EuLa4Zn2Bi in #140 by PBE+U → V/N 31.6 Å³/atom
La3Sc3Tl2C2 in #115, (001)-plane biaxial strain: +1.5% by DFT (PBEsol) → V/N 23.1 Å³/atom